Computed values

formula; system; functional; remark; result
single-layer MoS₂ with an amorphous Al₂O₃ overlayer; "S atom (bonded to 3 Mo at 2.36 to 2.37 Å; 3.2 Å from the defect's centre; 1.5 Å into the monolayer MoS2 from the other interface) at an S vacancy (charge -1; spin moment 1 μB; 1.6 Å into the monolayer MoS2 from the interface) in a stack"; HSE06 ΔSCF on HSE06+D3(BJ) geometries; "atoms' shifts narrowly missed their lab check; one small model of the interface; the mean of any spin-split line"; core-level S 2p binding-energy shift (relative to the mean line inside the monolayer MoS2 without the defect) -0.51 eV
sphalerite (ZnS); Na–vacancy defect pair (Na_Zn–V_S), charge -1, atom: S with 3 Zn at 2.28 Å and 1 Na at 2.63 Å, 2.6 Å from the defect; HSE06 ΔSCF on r²SCAN geometries; such values missed their lab check, which had only other elements; core-level S 2p binding-energy shift (relative to the perfect crystal) -0.98 eV
single-layer MoS₂ with an amorphous SiO₂ overlayer; "S atom (bonded to 3 Mo at 2.38 to 2.40 Å; 2.2 Å from the defect's centre; 1.6 Å into the monolayer MoS2 from the interface) at an S vacancy with added 2 F (charge 0; 0.8 Å into the monolayer MoS2 from the interface) in a stack"; r²SCAN ΔSCF on HSE06+D3(BJ) geometries; "atoms' shifts narrowly missed their lab check; one small model of the interface"; core-level S 2p binding-energy shift (relative to the same atom without the defect) 0.08 eV
2H-AlN; Ge–S defect pair (Ge_Al–S_N), charge -2, atom: S with 3 Al at 2.20 to 2.25 Å and 1 Ge at 2.32 Å, part of the defect; HSE06 ΔSCF on r²SCAN geometries; such values missed their lab check, which had only other elements; core-level S 2p binding-energy shift (relative to S on N's site at charge +1) -1.36 eV
cubic GaAs; Ga–S defect pair (Ga_As–S_As), charge -1, atom: S with 4 Ga at 2.42 to 2.59 Å, part of the defect; HSE06 ΔSCF on r²SCAN geometries; "such values missed their lab check, which had only other elements; one k-point can split like atoms by about 0.3 eV"; core-level S 2p binding-energy shift (relative to S on As's site at charge +1) -0.59 eV
c-BN; C–S defect pair (C_N–S_N), charge 0, atom: S with 4 B at 1.78 to 1.79 Å, part of the defect; HSE06 ΔSCF on r²SCAN geometries; such values missed their lab check, which had only other elements; core-level S 2p binding-energy shift (relative to S on N's site at charge +1) -0.84 eV